First-principles data

| Compound | Symmetry | Method | Remark | Magnetization M [Bohr magnetons per atom] |
|---|---|---|---|---|
| cubic Cs₂MgInBr₆ | Fm-3m | r²SCAN+rVV10 | - | 0.00 |
| monoclinic Zn₂As₂O₇ (zinc pyroarsenate) | C2/c | r²SCAN+rVV10 | - | 0.00 |
| monoclinic Tb₅AsSe₅ | C2/m | r2SCAN meta-GGA | 4f moments left out | 0.00 |
| BaSiTeO6 | P312 | r2SCAN meta-GGA | - | 0.00 |
| monoclinic AgHg₂GaSe₂S₂ | Cm | HSEsol | - | 0.00 |
| Cs3OsO4 | Pnma | r2SCAN meta-GGA | the magnetic order is undecided | 0.00 |
| trigonal Hg₄Se₃S | P3₂21 | r²SCAN+rVV10 | - | 0.00 |
| monoclinic Ti₅O | C2/c | r2SCAN meta-GGA | - | 0.00 |
| tetragonal DyB₂C₂ | P4/mbm | DFT (PBEsol) | 4f moments left out | 0.00 |
| cubic Sc₃TlN | Pm-3m | r2SCAN meta-GGA | - | 0.00 |
| HgGe2Bi2 | I4/mmm | r²SCAN+rVV10 | - | 0.00 |
| orthorhombic K₃Tl₄Te₄ | Immm | DFT (PBEsol) | - | 0.00 |
| Ba3Zn2Ge2 | Immm | r2SCAN meta-GGA | - | 0.00 |
| monoclinic Ca₂V₃O₈ | C2/m | r2SCAN meta-GGA | the magnetic order is undecided | 0.23 |
| tetragonal Y₄Ge₂N | I4/mmm | r2SCAN meta-GGA | - | 0.00 |
| hexagonal Y₂Co₂I | P6₃/mmc | r2SCAN meta-GGA | the magnetic order is undecided | 0.56 |
| orthorhombic In₄Se₃ (tetraindium triselenide) | Pnnm | r²SCAN+rVV10 | - | 0.00 |
| orthorhombic Mg₂CdTe₃ | Imm2 | r²SCAN+rVV10 | - | 0.00 |
| cubic MnNi₆As | Fm-3m | r2SCAN meta-GGA | - | 0.86 |
| tetragonal Zn₂SnSe₄ | I-42m | r²SCAN+rVV10 | - | 0.00 |
| hexagonal MgAuIn | P-62m | r2SCAN meta-GGA | - | 0.00 |
| Ti2GeO6 | P-31m | r2SCAN meta-GGA | - | 0.00 |
| monoclinic WGeAs | C2/m | r2SCAN meta-GGA | - | 0.00 |
| orthorhombic NaY₂Te₃ | Immm | r2SCAN meta-GGA | - | 0.00 |
| tetragonal tungsten disilicide | - | r2SCAN meta-GGA | - | 0.00 |
| tetragonal Y₂CoRu₃Si₄ | P-4m2 | r2SCAN meta-GGA | - | 0.00 |
| monoclinic Ta₅W | C2/m | revTPSS | - | 0.00 |
| orthorhombic La₃RuIn | Cmcm | r2SCAN meta-GGA | - | 0.00 |
| orthorhombic Lu₂SeS₂ | Immm | HSE06+D3 | - | 0.00 |
| trigonal EuIr₂P₂ | P3₂21 | r2SCAN meta-GGA | - | 0.00 |
| InTeCl | P21/c | r²SCAN+rVV10 | - | 0.00 |
| layered LiCoO2 | R-3m | r²SCAN+U | - | 0.00 |